First-principles data

- SrCaHf2O6 (P4/mmm): PBEsol calculated E$_g$^dir 3.762 eV
- AlIn$_2$Cu$_3$O$_6$ (C2/m), +4.5% (010) biaxial strain: PBEsol calculated E$_g$^dir 0.838 eV